Formula & System & Functional & Remark & Result \\
\hline
dissociation of adsorbed AlH(CH$_3$)F into adsorbed Al(CH$_3$)F and H on the Al/Ru-terminated RuAl(110) surface & - & harmonic transition-state theory on RPBE//rev-vdW-DF2 & - & log10 k$_f$(200 °C) in s⁻¹ 11.4; log10 k$_f$(300 °C) in s⁻¹ 11.7; log10 k$_f$(400 °C) in s⁻¹ 12.0; log10 of the backward rate constant in site⁻¹ s⁻¹ at 300 °C and unit coverages 13.1; log10 γ at 300 °C, γ = reaction probability per gas-surface collision 0.0 \\
MoI$_4$(a) → MoI$_3$(a) + I(a) on Si-terminated Mo$_3$Si(110) predosed to a coverage of 14.8 H atoms/nm² & supercell area of 1.35 nm² & harmonic transition-state theory on r²SCAN+rVV10//rev-vdW-DF2 & the same calculation in rev-vdW-DF2 missed its lab check on clean surfaces' barriers; the layer rearranges into a higher form than its reference, and a lower one may exist; an adsorbed state may be short-lived; may be too fast, as any rise to the separated fragments isn't counted & log10 k$_f$(200 °C) in s⁻¹ 6.3; log10 k$_f$(300 °C) in s⁻¹ 7.5; log10 k$_f$(400 °C) in s⁻¹ 8.3 \\
reaction CoCp2* → Co(Cp)* + (Cp)* on Co/Si-terminated CoSi(100) precovered with 5.1 CH3 per nm² & supercell area of 1.56 nm² & harmonic transition-state theory on optB88-vdW//rev-vdW-DF2 & the same calculation in rev-vdW-DF2 missed its lab check on clean surfaces' barriers; a lower path may have been missed; DFT didn't follow the whole path; may be too fast, as any rise to the separated fragments isn't counted & log10 k$_f$(200 °C) in s⁻¹ -6.8; log10 k$_f$(300 °C) in s⁻¹ -3.2; log10 k$_f$(400 °C) in s⁻¹ -0.7; log10 of the reactive sticking probability at 300 °C, assuming no blocking by the layer -13.6 \\
the reaction Ru(MeCp)2* → Ru(MeCp)* + (MeCp)* on Ru(0001) precovered with 7.5 NH per nm² & 1.59 nm² cell & harmonic transition-state theory on r²SCAN+rVV10//rev-vdW-DF2 & the same calculation in rev-vdW-DF2 missed its lab check on clean surfaces' barriers; the layer has a lower arrangement that the search missed; DFT didn't follow the whole path; may be too fast, as any rise to the separated fragments isn't counted & log10 k$_f$(200 °C) in s⁻¹ -5.4; log10 k$_f$(300 °C) in s⁻¹ -2.2; log10 k$_f$(400 °C) in s⁻¹ 0.1; log10 of the reactive sticking probability at 300 °C, assuming no blocking by the layer -9.5 \\
acac loss from adsorbed SiI$_2$OC(CH$_3$)(CHC(CH$_3$)(O)), giving acac* + SiI$_2$*, on Co/Si-terminated CoSi$_2$(110) & acac: acetylacetonate & harmonic transition-state theory on rev-vdW-DF2 & this method missed its lab check on barriers & log10 k$_f$(200 °C) in s⁻¹ 7.9; log10 k$_f$(300 °C) in s⁻¹ 8.7; log10 k$_f$(400 °C) in s⁻¹ 9.2 \\
reaction AlH(CH3)2* → AlH(CH3)* + CH3* on Al-terminated θ-CuAl2(001) precovered with 1.1 iPr-amd per nm² & 1.83 nm² cell, iPr-amd: N,N'-diisopropylacetamidinate & harmonic transition-state theory on r²SCAN+rVV10//rev-vdW-DF2 & the same calculation in rev-vdW-DF2 missed its lab check on clean surfaces' barriers & log10 k$_f$(200 °C) in s⁻¹ 9.4; log10 k$_f$(300 °C) in s⁻¹ 9.7; log10 k$_f$(400 °C) in s⁻¹ 9.9; log10 of the backward rate constant in site⁻¹ s⁻¹ at 300 °C and unit coverages 9.3; log10 of the reactive sticking probability at 300 °C, assuming no blocking by the layer 0.0 \\
Me-amd loss from adsorbed Rh(Me-amd)(CO)$_2$ on Rh(111), giving adsorbed Rh(CO)$_2$ and adsorbed Me-amd & Me-amd: N,N'-dimethylacetamidinate & harmonic transition-state theory on RPBE//rev-vdW-DF2 & a ligand is bound by another atom than usual & log10 k$_f$(200 °C) in s⁻¹ 8.5; log10 k$_f$(300 °C) in s⁻¹ 9.2; log10 k$_f$(400 °C) in s⁻¹ 9.6; log10 of the backward rate constant in site⁻¹ s⁻¹ at 300 °C and unit coverages 6.2 \\
reaction Al(CH3CH(CH2)CH3)3* → Al(CH3CH(CH2)CH3)2* + CH3CH(CH2)CH3* on Al/Sc-terminated Al3Sc(111) precovered with 2.0 (MeCp) per nm² & supercell area of 2.03 nm² & harmonic transition-state theory on r²SCAN+rVV10//rev-vdW-DF2 & the same calculation in rev-vdW-DF2 missed its lab check on clean surfaces' barriers; the surface itself rearranges; may be too fast, as any rise to the separated fragments isn't counted & log10 k$_f$(200 °C) in s⁻¹ 7.9; log10 k$_f$(300 °C) in s⁻¹ 8.6; log10 k$_f$(400 °C) in s⁻¹ 9.1 \\
reaction Hf(N(CH3)2)2(Cp)* → Hf(N(CH3)2)2* + (Cp)* on Si-terminated HfSi(210) (axes b < c < a) & - & harmonic transition-state theory on r²SCAN+rVV10//rev-vdW-DF2 & the same calculation in rev-vdW-DF2 missed its lab check on barriers; DFT didn't follow the whole path & log10 k$_f$(200 °C) in s⁻¹ -1.9; log10 k$_f$(300 °C) in s⁻¹ 0.9; log10 k$_f$(400 °C) in s⁻¹ 3.0; log10 of the backward rate constant in site⁻¹ s⁻¹ at 300 °C and unit coverages 7.6 \\
elementary step Al(C2H5)2(Cp)* -> Al(C$_2$H$_5$)$_2$* + (Cp)* on the Al/Rh-terminated RhAl(110) slab & - & harmonic transition-state theory on optB88-vdW//rev-vdW-DF2 & the same calculation in rev-vdW-DF2 missed its lab check on barriers; an adsorbate's ring lies on the surface, and has nearly left its metal & log10 k$_f$(200 °C) in s⁻¹ 8.5; log10 k$_f$(300 °C) in s⁻¹ 9.6; log10 k$_f$(400 °C) in s⁻¹ 10.3 \\
reaction Mo(CH2CHCH2)Cp(CO)2* → MoCp(CO)2* + CH2CHCH2* on Mo(110) precovered with 11.4 O per nm² & supercell area of 1.75 nm² & harmonic transition-state theory on RPBE//rev-vdW-DF2 & the layer rearranges into a higher form than its reference, and a lower one may exist; the layer has a lower arrangement that the search missed; may be too fast, as any rise to the separated fragments isn't counted; the reactant is unbound in this method, so this means little & log10 k$_f$(200 °C) in s⁻¹ 6.7; log10 k$_f$(300 °C) in s⁻¹ 7.7; log10 k$_f$(400 °C) in s⁻¹ 8.3 \\
AlH(CH$_3$)$_2$* → Al(CH$_3$)$_2$* + H* on Cl-precovered Al/Ni-terminated NiAl(110) (7.5 Cl/nm²) & supercell area of 0.94 nm² & harmonic transition-state theory on optB88-vdW//rev-vdW-DF2 & the same calculation in rev-vdW-DF2 missed its lab check on clean surfaces' barriers; the layer rearranges into a higher form than its reference, and a lower one may exist; the saddle has no imaginary mode on a rigid slab; the saddle is mainly another motion than the bond's breaking & log10 k$_f$(200 °C) in s⁻¹ 11.5; log10 k$_f$(300 °C) in s⁻¹ 11.8; log10 k$_f$(400 °C) in s⁻¹ 11.9; log10 of the backward rate constant in site⁻¹ s⁻¹ at 300 °C and unit coverages 9.5 \\
the reaction Al(CH3)2Cl2* → Al(CH3)2Cl* + Cl* on Al/Cu-terminated η2-CuAl(001) (axes b < c < a) & - & harmonic transition-state theory on RPBE//rev-vdW-DF2 & no saddle, as the path falls straight to the products & log10 k$_f$(200 °C) in s⁻¹ 10.6; log10 k$_f$(300 °C) in s⁻¹ 10.9; log10 k$_f$(400 °C) in s⁻¹ 11.0; log10 of the backward rate constant in site⁻¹ s⁻¹ at 300 °C and unit coverages 10.1 \\
reaction Ir(acac)(CO)2* + O* → Ir(CO)2* + CH3C(O)2CHC(CH3)O* on Ir(111) precovered with 7.4 O per nm² & 1.61 nm² cell, acac: acetylacetonate & harmonic transition-state theory on RPBE//rev-vdW-DF2 & the barrier may be far too high, as the path may not begin at the reactant's lowest pose; the barrier may be too low, as DFT didn't follow the whole path; DFT didn't follow the whole path; may be too fast, as any rise to the separated fragments isn't counted & log10 of the forward rate constant in s⁻¹ at 200 °C, per site at unit coverages -20.3; log10 of the forward rate constant in s⁻¹ at 300 °C, per site at unit coverages -14.6; log10 of the forward rate constant in s⁻¹ at 400 °C, per site at unit coverages -10.6 \\
surface reaction SiHCl$_3$(ads) → SiHCl$_2$(ads) + Cl(ads) on NiSi(111) (Ni/Si termination, Ni precoverage 7.8 nm⁻²) & supercell area of 1.16 nm² & harmonic transition-state theory on rev-vdW-DF2 & this method missed its lab check on clean surfaces' barriers; an adsorbed state may be short-lived; it may split as it lands; only an estimate, as no saddle converged & log10 k$_f$(200 °C) in s⁻¹ 10.6; log10 k$_f$(300 °C) in s⁻¹ 10.9; log10 k$_f$(400 °C) in s⁻¹ 11.1 \\
reaction Si$_3$H$_8$* → SiH$_3$SiH$_2$* + SiH$_3$* on Si-terminated tetragonal WSi$_2$(112) precovered with 4.0 N(CH$_3$)$_2$ per nm² & supercell area of 1.24 nm² & harmonic transition-state theory on RPBE//rev-vdW-DF2 & the reactant is unbound in this method, so this means little & log10 k$_f$(200 °C) in s⁻¹ -23.2; log10 k$_f$(300 °C) in s⁻¹ -17.3; log10 k$_f$(400 °C) in s⁻¹ -13.2 \\
CpAl(N(CH$_3$)$_2$)(ads) → Al(N(CH$_3$)$_2$)(ads) + Cp(ads) on the Al/Co-terminated (110) surface of CoAl & - & harmonic transition-state theory on RPBE//rev-vdW-DF2 & an adsorbate's ring lies on the surface, and has nearly left its metal & log10 k$_f$(200 °C) in s⁻¹ 10.7; log10 k$_f$(300 °C) in s⁻¹ 11.2; log10 k$_f$(400 °C) in s⁻¹ 11.6 \\
dissociation of adsorbed Si$_2$Cl$_6$ into adsorbed SiCl$_2$SiCl$_3$ and Cl on the Si-terminated (111) surface of C54-phase TiSi$_2$ with 8.8 preadsorbed Si atoms per nm² & supercell area of 1.36 nm² & harmonic transition-state theory on rev-vdW-DF2 & this method missed its lab check on clean surfaces' barriers; DFT didn't follow the whole path & log10 k$_f$(200 °C) in s⁻¹ 7.4; log10 k$_f$(300 °C) in s⁻¹ 8.2; log10 k$_f$(400 °C) in s⁻¹ 8.8; log10 of the backward rate constant in site⁻¹ s⁻¹ at 300 °C and unit coverages 2.3; log10 γ at 300 °C, γ = reaction probability per gas-surface collision -4.5 \\
reaction AlCl2I* → AlClI* + Cl* on Al-terminated D023-ZrAl3(110) & - & harmonic transition-state theory on optB88-vdW//rev-vdW-DF2 & the same calculation in rev-vdW-DF2 missed its lab check on barriers & log10 k$_f$(200 °C) in s⁻¹ 11.8; log10 k$_f$(300 °C) in s⁻¹ 11.9; log10 k$_f$(400 °C) in s⁻¹ 12.1; log10 of the backward rate constant in site⁻¹ s⁻¹ at 300 °C and unit coverages 11.1; log10 γ at 300 °C, γ = reaction probability per gas-surface collision 0.0 \\
AlHCl$_2$(ads) → AlHCl(ads) + Cl(ads) on Al-terminated Ni$_2$Al$_3$(10$\bar{1}$1) & - & harmonic transition-state theory on r²SCAN+rVV10//rev-vdW-DF2 & the same calculation in rev-vdW-DF2 missed its lab check on barriers & log10 k$_f$(200 °C) in s⁻¹ 9.0; log10 k$_f$(300 °C) in s⁻¹ 9.6; log10 k$_f$(400 °C) in s⁻¹ 10.1; log10 of the backward rate constant in site⁻¹ s⁻¹ at 300 °C and unit coverages 7.9; log10 γ at 300 °C, γ = reaction probability per gas-surface collision 0.0 \\
reaction CH$_2$OH* → HCHO* + H* on Si-terminated ZrSi$_2$(021) (axes c < a < b) & - & harmonic transition-state theory on r²SCAN+rVV10//rev-vdW-DF2 & the same calculation in rev-vdW-DF2 missed its lab check on barriers & log10 k$_f$(200 °C) in s⁻¹ 5.8; log10 k$_f$(300 °C) in s⁻¹ 7.0; log10 k$_f$(400 °C) in s⁻¹ 7.9; log10 of the backward rate constant in site⁻¹ s⁻¹ at 300 °C and unit coverages 2.7 \\
reaction Hf(MeCp)2* → Hf(cyclo[C(CH2)CHCHCHCH])(MeCp)* + H* on Hf/N-terminated HfN(100) & - & harmonic transition-state theory on rev-vdW-DF2 & this method missed its lab check on barriers; the barrier may be too low, as DFT didn't follow the whole path & log10 k$_f$(200 °C) in s⁻¹ 7.8; log10 k$_f$(300 °C) in s⁻¹ 8.6; log10 k$_f$(400 °C) in s⁻¹ 9.2 \\
the reaction CHOH* → HCO* + H* on Si/Ti-terminated Ti5Si3(0001) & - & harmonic transition-state theory on optB88-vdW//rev-vdW-DF2 & the same calculation in rev-vdW-DF2 missed its lab check on barriers; the program warned about an electronic state & log10 k$_f$(200 °C) in s⁻¹ 8.4; log10 k$_f$(300 °C) in s⁻¹ 9.3; log10 k$_f$(400 °C) in s⁻¹ 9.9; log10 of the backward rate constant in site⁻¹ s⁻¹ at 300 °C and unit coverages -11.7 \\
the reaction SiBr* + H* → HBr* + Si* on Mo/Si-terminated tetragonal MoSi2(110) & - & harmonic transition-state theory on rev-vdW-DF2 & this method missed its lab check on barriers; the path's real top is probably higher; only an estimate, as no saddle converged & log10 of the forward rate constant in s⁻¹ at 200 °C, per site at unit coverages -0.6; log10 of the forward rate constant in s⁻¹ at 300 °C, per site at unit coverages 1.7; log10 of the forward rate constant in s⁻¹ at 400 °C, per site at unit coverages 3.3; log10 of the backward rate constant in site⁻¹ s⁻¹ at 300 °C and unit coverages 9.0 \\